First-principles data

gaseous CFClBr2⁻, doublet, anion of: dibromochlorofluoromethane
functional: ωB97X-D3(BJ)
∠(Br–C–Cl)_max: 111 deg
smallest bromine–carbon–fluorine angle: 104 deg
∠(Br–C–F)_max: 108 deg
Cl–C–F valence angle: 108 deg